Calculated properties

compound  case  method  result
first saddle point on the reaction path for Ge–O bond rupture by H3PO4 in water-solvated Ge(OGeH3)(OH)2-OGeH3 (cluster model for GeO2)  3 further explicit waters, etchant at 1 mol/L, associative path; at this point: Ge-O forms and H transfer  B3LYP-D4/C-PCM  Ge-O bond distance (bond to the leaving group) 1.785 angstrom; imag. freq. (abs. value) 699 1/cm; d(Ge–O) of the forming bond 2.044 angstrom; forming bond–leaving group bond angle 86 °
second transition state of Ge-O bond rupture in the wet etching of SiGe by aqueous HF2⁻ (cluster model GeH(SiH3)2-OH)  3 further explicit waters, etchant at 1 mol/L, associative path; at this point: 2 H transfers  B3LYP-D4/C-PCM  Ge-O bond distance (bond to the leaving group) 2.035 angstrom; imag. freq. (abs. value) 821 1/cm
third transition state in the aqueous cleavage of the Ge-O bond of Ge(OH)3-OSiH3 (a cluster model of SiGe's oxide) by OH⁻  4 further explicit waters, etchant at 1 mol/L, associative path; at this point: Ge-O breaks  B3LYP-D4/C-PCM  Ge-O bond distance (bond to the leaving group) 2.590 angstrom; imag. freq. (abs. value) 79 1/cm